formula; space group; functional; cell volume per atom [Å³/atom]
Ag6Pd2Sn3Sb; Pmm2, orthorhombic; PBEsol; 21
Mo3WTi2C6; P-3m1, trigonal; r²SCAN+SOC; 10